compound  symmetry  theory  result
Pd4Cu3Ag2Ni3  P3m1, No. 156  MACE-MPA-0 (machine-learned potential)  lowest optical phonon at the zone centre (negative if imaginary) 44.13 cm⁻¹
InNO3  R3m  DFT-PBEsol  volume 16 Å³ per atom